Calculated properties

1. body-centered tetragonal zinc(II) oxide: vdW-DF2 computed energy gap 1.0 eV; vs measured: ZnO (P63mc): band gap 3.35 eV (300 K)
2. Cu6InBi (No. 25), +3% biaxial strain in the (001) plane, other dimensions held: PBE computed energy gap 0.0 eV
3. Sc2GaAlO6 (P-6m2), -2.4% biaxial strain in the (0001) plane: GW (G0W0 from PBE) computed energy gap 5.3 eV
4. K2AgSbBr6 (Fm-3m), at 1 GPa: GLLB-SC computed energy gap 1.4 eV